Computed values

crystal & space group & method & cell volume per atom [A^3/atom] \\
\hline
Ga₂SiGeO₆ & P31m & r²SCAN & 12.0 \\